MS2 gives BiLaNa₂S₂Te₂ in No. 10 (remark: doubtful: the cell and its end members may not have kept one structure) an enthalpy of mixing ΔH_mix from the P2/m end members Na₂LaBiTe₄ and Na₂LaBiS₄ of 27.58 meV/atom.